First-principles data

Q: What does vdW-DF2 give for a neutral aluminum vacancy (VAl) (next to 6 Al and 6 Nb) in TiNbAlN (No. 187) (32-atom simulation cell, with respect to the elemental phases) (remark: doubtful: it includes the strain energy of another functional's geometry)?
A: The ΔEf is 2.46 eV.

Q: What does DFT (r2SCAN) give for a (10-10) slab of Ta4Nb5 (No. 164) (film thickness 4.0 Å)?
A: The γ_surf is 2.64 J m-2.

Task: estimate the r2SCAN+D3(BJ) result for zirconium monotelluride (No. 129).
Answer: calculated band gap 0.00 eV

Q: What does DFT (r2SCAN) give for a (0 1 0) slab of double perovskite La2ZnIrO6 (film thickness 8.6 Å) (remark: doubtful: two programs disagree under PBEsol)?
A: The magnetic moment per atom is 0.10 μ_B/atom.

Q: What does MACE-MPA-0 (machine-learned potential) give for a neutral hydrogen interstitial (H_i) in CaSc2Zr3N6 (No. 2) (36-atom simulation cell, with respect to the elemental phases)?
A: The ΔEf is 0.99 eV.

Q: What does r2SCAN+D3(BJ) give for TaSn2S3Se3 (No. 156)?
A: The near-Fermi-level density of states (DOS, window half-width ≈ 0.4 eV) is 0.233 states/eV per atom.

Task: estimate the hybrid DFT (HSE06) result for a mercury atom occupying a boron lattice site (HgB) in CuBS2 (No. 122) (1 out of 10) (remark: doubtful: it includes the strain energy of another functional's geometry).
Answer: ΔE_sub 2.63 eV

Task: estimate the DFT (r2SCAN) result for the (11-20) surface of HfTiN (P3m1) (6.2 Å film).
Answer: γ_surf 2.43 J m-2

Task: estimate the DFT (PBEsol) result for Ni3Al3Ga (No. 166).
Answer: E_form -0.51 eV/atom

Task: estimate the B3LYP result for ordered CsAuI1.75Br1.25 (No. 35) (remark: doubtful: the cells may differ in a second way, such as a distortion that only some of them made, so their differences needn't come from the stated change).
Answer: calculated band gap 1.11 eV

Q: What does HSE06+D3 give for a 2D sheet of bismuth selenide bromide (No. 186) (1L) (remark: doubtful)?
A: The ionization potential is 7.04 eV.

Q: What does hybrid DFT (HSE06) give for a manganese atom occupying a cobalt lattice site (MnCo) (9-fold site) in Y6Co2Zn (No. 71) (1 out of 8) (remark: doubtful: the cell isn't fully relaxed)?
A: The ΔE_sub is -2.81 eV.

Q: What does optB88-vdW give for a silicon atom occupying a germanium lattice site (SiGe) (site 2 of 4) in Y3Mn2Ge7 (No. 65) (Si doping level: 7.14%)?
A: The near-Fermi-level density of states (DOS, window half-width ≈ 0.4 eV) is 0.596 states/eV per atom.

Q: What does HSEsol give for a zinc atom occupying a tin lattice site (ZnSn) in Au3In4Sn2 (No. 164) (1 out of 8)?
A: The near-Fermi-level density of states (DOS, window half-width ≈ 0.4 eV) is 0.275 states/eV per atom.

Q: What does EAM (force field) give for a (0 1 0) slab of PtPd5 (No. 12) (film thickness 16.5 Å)?
A: The γ_surf is 1.82 J m-2.

Task: estimate the PBEsol+SOC result for a (001) surface slab of CeSbTe (approximately 9 Å thick).
Answer: near-Fermi-level density of states (DOS, window half-width ≈ 0.2 eV) 2.866 states/eV per atom, highest spin moment of any atom 0.548 Bohr magnetons and maximum on-site orbital magnetic moment (absolute value) 0.845 Bohr magnetons